First-principles data

FeRh<sub>3</sub>Al<sub>2</sub> (No. 123) by PBEsol+SOC → density of states within about 0.2 eV of the Fermi level 0.534 states/eV per atom, largest spin moment on one atom 3.129 μB, largest orbital moment on one atom, in size 0.066 μB